Relaxed structures from a DFT study of interstitial Cl at the perfect screw dislocation in Ge (Fd-3m)

They can include metastable forms and reference structures, such as a clean host or a free molecule. Learned potentials proposed many of the starting structures, and made any amorphous part.

The defect in the dipole's cell (ClGe576, charge -1), relaxed in r2SCAN:
577
Lattice="21.2816 -19.7002 2.0054 20.7081 19.7002 -2.014 0 0 16.0607" pbc="T T T"
Ge 30.172 10.253 -0.998
Ge 27.841 9.472 -0.771
Ge 13.866 6.904 -0.662
Ge 13.873 9.364 -0.728
Ge 25.525 6.189 -0.562
Ge 16.191 10.202 -0.584
Ge 23.176 10.288 -0.566
Ge 16.191 12.661 -0.553
Ge 25.489 13.595 -0.606
Ge 18.555 6.135 -0.49
Ge 20.868 6.982 -0.478
Ge 20.86 9.442 -0.521
Ge 23.17 12.748 -0.515
Ge 18.504 13.507 -0.472
Ge 18.585 3.679 -0.343
Ge 18.484 15.966 -0.331
Ge 20.787 16.824 -0.311
Ge 20.714 19.279 -0.06
Ge 14.186 -0.476 0.047
Ge 16.444 0.376 -0.039
Ge 40.808 0.406 -0.007
Ge 5.838 0.475 0.093
Ge 25.747 -3.665 0.396
Ge 14.113 -2.939 0.369
Ge 5.713 2.922 0.376
Ge 36.087 3.64 0.403
Ge 28.064 -2.82 0.566
Ge 30.024 0.595 0.632
Ge 33.77 2.802 0.579
Ge 8.047 3.669 0.626
Ge 11.826 -6.297 0.747
Ge 11.834 -3.877 0.664
Ge 8.047 6.147 0.732
Ge 30.461 -6.976 0.882
Ge 31.347 6.977 0.898
Ge 10.363 9.411 1.012
Ge 31.356 9.436 0.961
Ge 9.472 -6.987 1.089
Ge 10.362 6.946 1.094
Ge 32.79 -6.213 1.249
Ge 28.992 6.286 1.227
Ge 12.703 10.173 1.245
Ge 28.969 3.865 1.341
Ge 26.675 10.294 1.284
Ge 26.676 12.762 1.347
Ge 32.816 -3.749 1.377
Ge 7.067 -2.77 1.439
Ge 12.754 2.795 1.405
Ge 15.053 6.101 1.394
Ge 17.367 9.396 1.44
Ge 24.35 9.473 1.423
Ge 15.022 13.471 1.447
Ge 15.072 3.64 1.549
Ge 22.041 6.167 1.536
Ge 17.372 6.938 1.49
Ge 24.355 7.013 1.452
Ge 19.682 10.241 1.485
Ge 19.674 12.699 1.528
Ge 21.986 13.547 1.517
Ge 4.753 -3.637 1.564
Ge 35.133 -2.95 1.597
Ge 26.694 2.92 1.603
Ge 10.754 -0.569 1.673
Ge 19.757 2.856 1.7
Ge 22.061 3.707 1.676
Ge 21.956 16.004 1.663
Ge 35.075 -0.505 1.934
Ge 26.619 0.455 1.904
Ge 17.536 -0.455 2.028
Ge 24.364 -0.401 1.993
Ge 2.289 0.44 1.985
Ge 12.971 0.369 1.964
Ge 19.835 0.402 1.969
Ge 37.363 0.379 2.011
Ge 6.973 -0.34 2.123
Ge 20.043 -16.839 2.271
Ge 22.347 -15.983 2.292
Ge 22.232 -3.7 2.296
Ge 17.592 -2.911 2.269
Ge 24.535 -2.847 2.335
Ge 22.321 -13.525 2.432
Ge 19.955 -7 2.436
Ge 22.267 -6.156 2.446
Ge 15.286 -3.756 2.378
Ge 37.272 2.83 2.356
Ge 4.544 3.741 2.389
Ge 17.661 -12.758 2.479
Ge 24.635 -12.685 2.511
Ge 17.651 -10.299 2.529
Ge 24.633 -10.225 2.542
Ge 19.967 -9.458 2.48
Ge 15.3 -6.212 2.522
Ge 15.343 -13.596 2.577
Ge 26.954 -6.922 2.619
Ge 10.624 -2.896 2.609
Ge 12.983 -9.497 2.738
Ge 26.95 -9.381 2.684
Ge 12.988 -7.047 2.741
Ge 29.311 -3.651 2.691
Ge 32.531 3.67 2.702
Ge 29.292 -6.125 2.824
Ge 9.202 3.005 2.76
Ge 32.539 6.132 2.833
Ge 9.103 0.596 3.048
Ge 30.173 10.274 3.024
Ge 33.995 -7.079 3.249
Ge 8.3 -6.126 3.165
Ge 30.02 0.666 3.153
Ge 11.551 6.106 3.171
Ge 8.316 -3.653 3.286
Ge 30.176 3.078 3.298
Ge 11.553 3.638 3.316
Ge 27.829 7.045 3.288
Ge 13.876 9.374 3.298
Ge 27.838 9.498 3.276
Ge 31.622 -2.896 3.364
Ge 13.878 6.915 3.363
Ge 16.197 10.202 3.433
Ge 23.172 10.28 3.447
Ge 25.485 13.581 3.397
Ge 18.547 6.128 3.523
Ge 25.515 6.208 3.461
Ge 20.863 6.976 3.534
Ge 20.856 9.435 3.492
Ge 16.194 12.659 3.462
Ge 23.167 12.739 3.497
Ge 18.506 13.509 3.546
Ge 36.3 -3.771 3.598
Ge 3.55 -2.836 3.632
Ge 16.263 2.818 3.618
Ge 25.52 3.752 3.595
Ge 38.604 -2.916 3.704
Ge 23.221 2.896 3.71
Ge 18.574 3.669 3.67
Ge 18.487 15.969 3.688
Ge 20.788 16.825 3.709
Ge 27.893 -0.345 3.898
Ge 38.57 -0.458 3.957
Ge 3.383 -0.392 3.982
Ge 20.982 -0.423 4.01
Ge 16.308 0.371 3.985
Ge 23.254 0.442 3.976
Ge 33.978 0.382 4.008
Ge 40.86 0.404 3.999
Ge 20.719 19.278 3.99
Ge 13.989 -0.491 4.098
Ge 5.639 0.461 4.071
Ge 23.522 -16.807 4.273
Ge 18.874 -16.025 4.318
Ge 18.757 -3.732 4.295
Ge 21.06 -2.877 4.269
Ge 31.767 -0.572 4.317
Ge 18.787 -6.189 4.437
Ge 25.736 -3.644 4.408
Ge 14.113 -2.939 4.384
Ge 5.712 2.922 4.392
Ge 36.074 3.649 4.422
Ge 18.837 -13.565 4.464
Ge 25.807 -13.503 4.522
Ge 21.152 -12.719 4.451
Ge 21.141 -10.259 4.491
Ge 23.459 -9.418 4.534
Ge 16.474 -7.028 4.518
Ge 23.45 -6.957 4.48
Ge 28.05 -2.778 4.542
Ge 14.165 -12.78 4.633
Ge 16.48 -9.486 4.552
Ge 25.768 -6.11 4.578
Ge 11.78 -3.687 4.64
Ge 33.759 2.803 4.59
Ge 28.129 -12.689 4.695
Ge 14.165 -10.326 4.696
Ge 28.129 -10.232 4.707
Ge 11.781 -6.165 4.749
Ge 7.991 3.857 4.681
Ge 8.002 6.275 4.762
Ge 30.466 -6.993 4.895
Ge 31.349 6.973 4.906
Ge 30.459 -9.453 4.965
Ge 10.366 9.418 5.024
Ge 31.353 9.433 4.973
Ge 9.466 -6.963 5.115
Ge 10.357 6.96 5.101
Ge 32.822 -6.301 5.225
Ge 32.84 -3.877 5.307
Ge 29.017 6.214 5.258
Ge 12.701 10.187 5.274
Ge 26.655 10.325 5.307
Ge 7.075 -2.811 5.422
Ge 28.993 3.759 5.372
Ge 15.052 6.086 5.416
Ge 24.342 9.477 5.443
Ge 26.658 12.778 5.371
Ge 12.765 2.756 5.453
Ge 17.373 6.931 5.51
Ge 24.343 7.019 5.474
Ge 17.367 9.392 5.457
Ge 19.685 10.238 5.502
Ge 19.679 12.699 5.544
Ge 15.024 13.47 5.46
Ge 21.994 13.549 5.532
Ge 4.759 -3.659 5.567
Ge 35.119 -2.946 5.597
Ge 26.683 2.94 5.609
Ge 15.081 3.619 5.574
Ge 22.031 6.173 5.554
Ge 9.07 0.55 5.69
Ge 19.748 2.858 5.715
Ge 22.051 3.715 5.694
Ge 21.967 16.009 5.679
Ge 35.187 -0.485 5.918
Ge 26.735 0.488 5.876
Ge 17.529 -0.457 6
Ge 6.853 -0.387 5.989
Ge 24.447 -0.388 5.994
Ge 19.809 0.404 5.967
Ge 37.445 0.375 6.008
Ge 12.855 0.324 6.13
Ge 2.304 0.436 6.058
Ge 20.055 -16.843 6.286
Ge 22.357 -15.993 6.306
Ge 22.234 -3.691 6.312
Ge 17.584 -2.91 6.278
Ge 22.329 -13.534 6.446
Ge 15.282 -3.76 6.399
Ge 24.539 -2.836 6.353
Ge 37.282 2.822 6.356
Ge 4.544 3.74 6.402
Ge 17.66 -12.752 6.496
Ge 24.642 -12.692 6.527
Ge 17.652 -10.293 6.545
Ge 19.968 -9.453 6.498
Ge 19.957 -6.995 6.455
Ge 15.3 -6.216 6.53
Ge 22.271 -6.15 6.462
Ge 15.342 -13.591 6.6
Ge 24.631 -10.235 6.557
Ge 26.947 -6.957 6.624
Ge 9.201 2.874 6.628
Ge 12.977 -9.491 6.722
Ge 26.956 -9.421 6.69
Ge 12.979 -7.032 6.706
Ge 29.269 -3.676 6.662
Ge 32.505 3.648 6.711
Ge 29.272 -6.143 6.826
Ge 10.626 -3.023 6.772
Ge 32.523 6.12 6.846
Ge 31.731 -0.625 6.927
Ge 30.17 10.264 7.037
Ge 10.726 -0.614 7.061
Ge 8.279 -6.121 7.192
Ge 31.616 -3.037 7.223
Ge 11.529 6.104 7.18
Ge 33.991 -7.064 7.279
Ge 8.277 -3.655 7.334
Ge 11.512 3.632 7.3
Ge 27.82 7.061 7.27
Ge 13.872 9.363 7.312
Ge 27.832 9.504 7.272
Ge 30.173 2.951 7.35
Ge 13.867 6.903 7.375
Ge 16.192 10.2 7.448
Ge 25.49 13.593 7.43
Ge 18.556 6.136 7.545
Ge 25.514 6.209 7.473
Ge 20.86 9.441 7.513
Ge 23.176 10.288 7.469
Ge 16.191 12.659 7.476
Ge 23.17 12.748 7.519
Ge 36.297 -3.774 7.589
Ge 3.571 -2.841 7.641
Ge 16.283 2.824 7.648
Ge 25.52 3.754 7.614
Ge 20.869 6.982 7.558
Ge 18.504 13.505 7.561
Ge 38.597 -2.916 7.719
Ge 23.219 2.898 7.721
Ge 18.587 3.679 7.694
Ge 18.484 15.965 7.699
Ge 20.787 16.823 7.72
Ge 33.857 0.326 7.867
Ge 38.559 -0.46 7.988
Ge 3.525 -0.393 8.013
Ge 20.963 -0.421 8.011
Ge 27.78 -0.395 7.953
Ge 16.447 0.378 7.999
Ge 23.255 0.44 7.96
Ge 40.833 0.405 8.025
Ge 20.715 19.277 7.98
Ge 14.189 -0.474 8.082
Ge 5.841 0.474 8.126
Ge 29.977 0.6 8.097
Ge 23.52 -16.806 8.3
Ge 18.877 -16.021 8.327
Ge 18.752 -3.726 8.309
Ge 21.056 -2.875 8.284
Ge 25.73 -3.667 8.417
Ge 14.115 -2.937 8.401
Ge 5.714 2.922 8.408
Ge 36.069 3.625 8.418
Ge 18.841 -13.564 8.474
Ge 25.81 -13.503 8.547
Ge 21.154 -12.721 8.461
Ge 21.142 -10.263 8.503
Ge 23.458 -9.423 8.547
Ge 16.466 -7.029 8.535
Ge 23.446 -6.964 8.494
Ge 18.78 -6.185 8.452
Ge 28.04 -2.812 8.55
Ge 14.147 -12.77 8.647
Ge 16.474 -9.488 8.569
Ge 25.764 -6.128 8.585
Ge 33.756 2.754 8.561
Ge 14.147 -10.303 8.708
Ge 11.836 -3.874 8.695
Ge 8.047 3.67 8.658
Ge 28.123 -12.669 8.761
Ge 28.125 -10.218 8.752
Ge 11.827 -6.292 8.779
Ge 8.047 6.149 8.763
Ge 30.46 -6.99 8.899
Ge 31.353 6.979 8.923
Ge 30.463 -9.451 8.98
Ge 10.361 9.415 9.041
Ge 31.358 9.437 8.99
Ge 9.472 -6.979 9.122
Ge 10.362 6.949 9.125
Ge 32.792 -6.227 9.232
Ge 32.821 -3.77 9.297
Ge 28.982 3.874 9.339
Ge 28.996 6.293 9.251
Ge 12.694 10.195 9.276
Ge 26.675 10.297 9.333
Ge 12.753 2.797 9.438
Ge 15.052 6.104 9.43
Ge 26.676 12.764 9.388
Ge 7.067 -2.77 9.472
Ge 17.372 6.94 9.524
Ge 24.355 7.017 9.495
Ge 17.365 9.398 9.473
Ge 24.349 9.476 9.461
Ge 19.681 10.242 9.519
Ge 15.016 13.473 9.473
Ge 4.755 -3.639 9.599
Ge 35.128 -2.96 9.598
Ge 26.704 2.934 9.613
Ge 15.071 3.642 9.584
Ge 22.042 6.169 9.575
Ge 19.672 12.7 9.562
Ge 21.985 13.547 9.55
Ge 10.754 -0.568 9.705
Ge 19.761 2.857 9.738
Ge 22.066 3.709 9.718
Ge 21.954 16.004 9.696
Ge 35.053 -0.51 9.857
Ge 26.624 0.471 9.903
Ge 24.37 -0.395 10.017
Ge 2.29 0.439 10.022
Ge 12.97 0.371 9.997
Ge 19.839 0.404 10.019
Ge 37.348 0.376 9.993
Ge 17.539 -0.454 10.07
Ge 6.973 -0.34 10.158
Ge 20.047 -16.841 10.301
Ge 22.35 -15.984 10.323
Ge 22.232 -3.698 10.325
Ge 17.593 -2.911 10.304
Ge 15.287 -3.755 10.411
Ge 24.536 -2.843 10.361
Ge 37.259 2.826 10.373
Ge 4.545 3.742 10.421
Ge 22.321 -13.527 10.462
Ge 17.656 -12.764 10.507
Ge 24.635 -12.687 10.542
Ge 19.965 -9.46 10.51
Ge 19.955 -7.001 10.466
Ge 22.269 -6.155 10.476
Ge 15.335 -13.606 10.6
Ge 17.648 -10.303 10.558
Ge 24.63 -10.229 10.572
Ge 26.947 -6.933 10.643
Ge 15.301 -6.211 10.553
Ge 10.624 -2.895 10.641
Ge 30.042 0.626 10.618
Ge 26.946 -9.388 10.711
Ge 29.272 -3.682 10.675
Ge 32.549 3.649 10.685
Ge 12.985 -9.495 10.768
Ge 12.989 -7.045 10.772
Ge 29.284 -6.148 10.839
Ge 9.201 3.008 10.791
Ge 32.543 6.115 10.853
Ge 9.103 0.598 11.08
Ge 30.177 10.266 11.056
Ge 8.3 -6.124 11.2
Ge 30.215 2.983 11.234
Ge 11.549 6.111 11.203
Ge 33.978 -7.048 11.273
Ge 8.316 -3.652 11.319
Ge 31.616 -3.033 11.283
Ge 11.551 3.642 11.348
Ge 27.852 7.011 11.333
Ge 13.868 9.394 11.33
Ge 27.848 9.475 11.316
Ge 13.873 6.929 11.395
Ge 25.484 13.583 11.433
Ge 31.886 -0.616 11.545
Ge 25.527 6.199 11.495
Ge 20.856 9.435 11.525
Ge 16.192 10.21 11.464
Ge 23.171 10.28 11.482
Ge 16.186 12.667 11.493
Ge 23.166 12.74 11.53
Ge 36.292 -3.769 11.609
Ge 25.549 3.742 11.628
Ge 18.547 6.129 11.556
Ge 20.862 6.976 11.568
Ge 18.499 13.514 11.577
Ge 38.594 -2.913 11.728
Ge 3.548 -2.836 11.665
Ge 16.264 2.816 11.651
Ge 23.244 2.893 11.745
Ge 18.575 3.67 11.704
Ge 18.477 15.974 11.717
Ge 20.78 16.827 11.739
Ge 28.001 -0.353 11.815
Ge 38.524 -0.455 11.977
Ge 3.382 -0.392 12.017
Ge 16.306 0.37 12.02
Ge 23.303 0.438 12.026
Ge 34.038 0.407 11.968
Ge 40.829 0.402 12.027
Ge 20.699 19.28 12.018
Ge 13.988 -0.491 12.13
Ge 21.015 -0.421 12.053
Ge 5.638 0.463 12.104
Ge 23.523 -16.807 12.305
Ge 18.866 -16.029 12.343
Ge 18.764 -3.731 12.328
Ge 21.07 -2.876 12.304
Ge 25.749 -3.639 12.429
Ge 14.113 -2.939 12.416
Ge 5.712 2.924 12.424
Ge 36.067 3.644 12.448
Ge 18.833 -13.568 12.491
Ge 21.149 -12.721 12.48
Ge 21.141 -10.26 12.52
Ge 16.476 -7.029 12.548
Ge 23.454 -6.955 12.509
Ge 18.79 -6.189 12.468
Ge 28.07 -2.775 12.548
Ge 25.808 -13.501 12.553
Ge 16.48 -9.488 12.582
Ge 23.46 -9.418 12.564
Ge 25.775 -6.108 12.605
Ge 33.743 2.81 12.611
Ge 14.164 -12.785 12.657
Ge 28.13 -12.685 12.726
Ge 14.165 -10.33 12.724
Ge 28.13 -10.227 12.738
Ge 11.78 -3.689 12.671
Ge 7.991 3.86 12.713
Ge 11.782 -6.168 12.78
Ge 8.002 6.279 12.794
Ge 30.459 -6.983 12.924
Ge 31.361 6.946 12.934
Ge 30.461 -9.445 12.996
Ge 31.356 9.413 13.002
Ge 9.467 -6.968 13.147
Ge 10.357 6.967 13.133
Ge 10.365 9.428 13.057
Ge 32.803 -6.251 13.255
Ge 32.838 -3.807 13.338
Ge 29.056 6.111 13.282
Ge 12.692 10.216 13.306
Ge 26.66 10.315 13.336
Ge 29.069 3.613 13.412
Ge 15.05 6.087 13.441
Ge 26.66 12.771 13.401
Ge 7.074 -2.81 13.452
Ge 12.763 2.756 13.482
Ge 17.369 6.934 13.538
Ge 24.35 7.011 13.505
Ge 17.365 9.396 13.486
Ge 24.346 9.471 13.473
Ge 19.683 10.241 13.531
Ge 15.018 13.478 13.496
Ge 4.757 -3.657 13.6
Ge 35.132 -2.956 13.626
Ge 26.722 2.913 13.639
Ge 15.078 3.62 13.602
Ge 22.036 6.169 13.584
Ge 19.676 12.702 13.572
Ge 21.991 13.552 13.562
Cl 30.914 -0.026 13.654
Ge 9.07 0.551 13.721
Ge 19.755 2.857 13.745
Ge 22.061 3.711 13.723
Ge 21.963 16.012 13.707
Ge 35.118 -0.51 13.949
Ge 26.897 0.468 13.897
Ge 17.537 -0.459 14.029
Ge 6.854 -0.387 14.02
Ge 24.557 -0.389 14.029
Ge 19.82 0.402 13.997
Ge 37.39 0.375 14.038
Ge 2.29 0.438 14.086
Ge 12.85 0.324 14.159
Ge 20.046 -16.845 14.313
Ge 22.351 -15.994 14.334
Ge 22.252 -3.687 14.343
Ge 17.586 -2.913 14.308
Ge 15.283 -3.762 14.429
Ge 24.567 -2.837 14.386
Ge 37.27 2.825 14.388
Ge 4.542 3.742 14.432
Ge 22.326 -13.534 14.475
Ge 17.657 -12.755 14.525
Ge 19.969 -9.452 14.528
Ge 19.962 -6.993 14.485
Ge 22.279 -6.147 14.493
Ge 15.338 -13.594 14.627
Ge 24.641 -12.69 14.557
Ge 17.652 -10.295 14.575
Ge 24.632 -10.232 14.587
Ge 15.3 -6.219 14.56
Ge 26.958 -9.417 14.722
Ge 12.979 -7.039 14.736
Ge 26.949 -6.951 14.658
Ge 29.257 -3.662 14.704
Ge 9.201 2.875 14.657
Ge 12.978 -9.5 14.752
Ge 10.624 -3.024 14.802
Ge 32.509 3.63 14.767
Ge 29.274 -6.135 14.861
Ge 32.523 6.107 14.888
Ge 10.723 -0.615 15.091
Ge 8.28 -6.124 15.222
Ge 11.529 6.105 15.208
Ge 33.973 -7.022 15.32
Ge 31.615 -3.1 15.327
Ge 11.511 3.632 15.33
Ge 27.84 7.017 15.28
Ge 8.276 -3.657 15.363
Ge 30.219 2.855 15.496
Ge 36.291 -3.767 15.639
Ge 25.539 3.731 15.642
Ge 3.567 -2.838 15.67
Ge 16.282 2.822 15.673
Ge 23.231 2.889 15.747
Ge 38.592 -2.91 15.753
Ge 31.817 -0.721 15.762
Ge 38.523 -0.455 16.024
Ge 3.521 -0.39 16.038
Ge 20.988 -0.423 16.031
Ge 23.294 0.432 15.974
Ge 33.982 0.381 16.006
Ge 27.882 -0.396 16.076
Ge 23.516 -16.804 16.329
Ge 18.757 -3.726 16.338
Ge 21.064 -2.876 16.312
Ge 18.871 -16.025 16.356
Ge 18.837 -13.566 16.504
Ge 21.151 -12.722 16.491
Ge 21.142 -10.263 16.534
Ge 23.45 -6.962 16.527
Ge 18.782 -6.186 16.481
Ge 25.81 -13.501 16.577
Ge 16.474 -9.49 16.599
Ge 23.459 -9.421 16.578
Ge 16.466 -7.03 16.564
Ge 25.769 -6.125 16.622
Ge 14.148 -12.778 16.681
Ge 14.146 -10.309 16.739
Ge 28.123 -12.666 16.793
Ge 28.126 -10.212 16.785
Ge 30.464 -9.443 17.016
